Calculated properties

monoclinic HfO2 in P21/c, Ta on Hf's site next to interstitial N, charge -3, spin 1/2, about C1 symmetry, nucleus: Hf with 7 O at 2.03 to 2.60 Å and 1 N at 2.23 Å, 3.42 Å from the atom with the most spin / PBEsol on HSE06 geometries (remark: hardly checked against measurements for such a metal; the isotropic part lacks core polarization) / ¹⁷⁷Hf Fermi contact hyperfine interaction 104 MHz / ¹⁷⁷Hf dipolar HFC A_dip (A∥ = A_iso + 2A_dip) -1.03 MHz